Compound	Symmetry	Case	Method	Remark	Result
Si(110) with adsorbed H covering the rest of the surface	-	band of the Si-Cl stretch of Cl bonded to Si (one mode per cell) at the reacting site after the step GeCl4(g) → GeCl3* + Cl* (at two bonded surface atoms (bare Si and bare Si)), 1.3 nm² surface cell	rev-vdW-DF2	not checked against measurements; the product may have lower forms	infrared intensity per cell for polarization perpendicular to the surface 5.4 km/mol
added Ni atom in a-La2Hf2O7	-	charge state q = 0, arithmetic mean over cells	DFT (r2SCAN)	a learned potential made the glass	Bader charge of Ni in the initial-state minimum before the hop 0.13 e; total magnetization at the starting point of the migration path 0.0 Bohr magnetons; Ni nearest-neighbor distance before migration 1.79 angstrom; network deformation energy of the glass in the initial configuration of the diffusion hop 0.40 eV
bare w-ZnO(10-10)	-	N atom (in C2H6N; bonded to 2 C, and to 2 Zn of the surface) of the adsorbed product of the step ZrCp(NMe2)3 → Zr(C5H5)(NMe2)2* + NMe2*, coverage = 0.75/nm2	r2SCAN on r2SCAN+rVV10 geometries	the product may have lower forms	ground-state Bader charge of N -1.21 e; q_Bader(N) with the core hole (hole charge included) -1.18 e; number of electrons gained by the adsorbate on core-hole formation from Bader analysis, which overestimates the charge transfer 0.35
amorphous In-Ga-Zn oxide (In:Ga:Zn = 5:1:3)	-	O atom (neighbours Ga at 1.85 Å (which has 4 O), Zn at 2.04 Å (4 O), In at 2.11 Å (5 O), Zn at 2.26 Å (4 O); 3.52 Å from the defect) at an O vacancy (charge +2; the missing O was bonded to 1 In, 1 Ga and 1 Zn; nearest metals Ga at 1.8 Å, Zn at 2.1 Å, In at 2.4 Å, Zn at 3.3 Å and In at 3.4 Å)	DFT (r2SCAN)	not checked against measurements; a learned potential made the glass; without the cell's charged background, about 0.2 eV higher per unit of positive charge; with the core hole its sign may differ	initial-state ΔBE(O 1s) vs. the O mean in the defect-free film 0.36 eV; initial-state O 1s core-level binding energy shift relative to the same atom in the defect-free structure 0.34 eV
the Si vacancy on Si-terminated C40 NbSi2(10-11)	-	top atoms shifted to the lowest form found in the cut's own cell	PBEsol + transition-state theory with r2SCAN vibrations	the same calculation in r2SCAN missed its lab check on pure metals' adatoms; a lower path may exist; this form of the face wouldn't be stable in equilibrium	log10 of the defect diffusion coefficient in cm²/s at 300 °C perpendicular to [010] -10.9; log10 of the surface diffusion coefficient for mass transport times layer thickness, δD_s in cm³/s, at 100 °C across [010] for the stoichiometric crystal -30.0; log10 of the surface diffusion coefficient for mass transport times layer thickness, δD_s in cm³/s, at 300 °C across [010] for the stoichiometric crystal -22.7; log10 of the surface diffusion coefficient for mass transport times layer thickness, δD_s in cm³/s, at 400 °C across [010] for the stoichiometric crystal -20.7
beta-gallium oxide	-	Ti_Ga–Zn_Ga, charge +1, spin 1/2, on the Ga site with 4 O at a mean 1.84 Å and the Ga site with 6 O at a mean 2.00 Å, about C1 symmetry, nucleus: Ga with 4 O at 1.82 to 1.87 Å, 3.24 Å from the atom with the most spin	DD-PBE0 on HSE06 geometries	-	spin-up minus spin-down electron count in the atom's Voronoi cell -0.003 electrons
gallium aluminum phosphide (Ga3AlP4)	No. 215	point defect Ag_Ga, alloy with an ordered atomic arrangement	hybrid DFT (HSE06)	-	zero-phonon transition energy for electron capture by the q = -1 defect 1.28 eV; relaxation energy E_rel (electron capture, initial charge -1) 0.18 eV; average vibrational quantum for electron capture by a centre of charge -1 33 meV; Huang–Rhys factor S (lower bound, electron capture, q = -1) 5.5; classical nonradiative multiphonon (NMP) barrier for electron capture in charge state -1 1.65 eV; peak emission energy Eem for electron capture at charge -1 (if radiative) 1.10 eV
amorphous La2Hf2O7	-	reaction Hf-O + H2 → Hf-H + H-O of one molecule with one Hf-O bond, at one 2.15 Å bond picked for a low transition state and for a low product, with the attacked Hf bonded to 6 O, and the leaving O to 2 Hf and 2 La at angles of 90°, 123° and 126° to the bond	r2SCAN+rVV10	a learned potential made the glass; other bonds change too; the energy may include a settling of the glass	zero-point contribution to the precursor-state energy (referenced to the gas-phase molecule and pristine glass) 0.17 eV; zero-point energy (ZPE) contribution to the transition state energy, referenced to the isolated molecule and the empty glass 0.11 eV; ΔZPE of reaction (vs. free molecule + bare glass) 0.21 eV
alpha-alumina	-	point defect Co_i, charge +1, spin 1, about S6 symmetry, nucleus: Al with 6 O at 1.84 to 2.01 Å and 1 Co at 2.18 Å, 2.18 Å from the atom with the most spin, mean of 2 alike	r2SCAN on HSE06 geometries	-	²⁷Al CQ -5.76 MHz; spin-up minus spin-down electron count in the atom's Voronoi cell -0.012 electrons
cyclo[CH(SiI2)CHCHCHCH]* + * → cyclo[CH(SiI)CHCHCHCH]* + I* on Si/Ti-terminated TiSi2(131) in the C54 structure, Miller indices referred to axes with a < b < c	-	-	harmonic transition-state theory on r2SCAN+rVV10//rev-vdW-DF2	the same calculation in rev-vdW-DF2 missed its lab check on barriers	log10 of the forward rate constant in s⁻¹ at 200 °C 9.9; log10 of the forward rate constant in s⁻¹ at 300 °C 10.3; log10 of the forward rate constant in s⁻¹ at 400 °C 10.6; lg(k_rev/s⁻¹) at 300 °C, site-normalised, unit coverages 4.4
the fifth transition state in the aqueous cleavage of the Si-N bond of Si(NH2)3-NH2 (a cluster model of silicon nitride) by H3PO4	-	4 further explicit waters, etchant at 1 mol/L, associative path; at this point: H transfer	ωB97M-V/SMD//B3LYP-D4	-	Si(central)–N(leaving) Wiberg index 0.44; charge of the central Si in Knizia's intrinsic atomic orbital scheme 1.73 e; charge of the departing N atom in the intrinsic atomic orbital basis -0.75 e
near-interfacial V_O defect with one S atom added, a-HfO2 on a-SiO2	-	1.2 Å from interface 1 on the amorphous HfO2 side	hybrid DFT (HSE06)	one site in one model; a nearby site is lower; a lower state of another sort isn't counted; a lower structure may be missing; includes a wider rearrangement of the stack; not checked against measurements	reaction energy for defect passivation referenced to orthorhombic S8 (negative for exothermic), Fermi level at gap centre of amorphous HfO2 -0.96 eV; H2S passivation energy with H2 as by-product, negative when exothermic, Fermi level mid-gap in amorphous HfO2 -0.54 eV